Calculated properties

Q: What does r²SCAN give for diffusion of the pair of substitutional Ru and a vacancy on Al sites along the (112)[1-10] symmetric tilt grain boundary in θ-CuAl2 (remark: not checked against measurements; the defect's lowest form includes an antisite, and might come apart)?
A: The ΔE_seg (reference: same defect in bulk CuAl2, negative = segregation favored) is -2.56 eV.